According to Stillinger-Weber (force field), Zn3S2Te [P63mc] has a lowest optical phonon frequency at Γ (imaginary shown as negative) of 35.61 1/cm.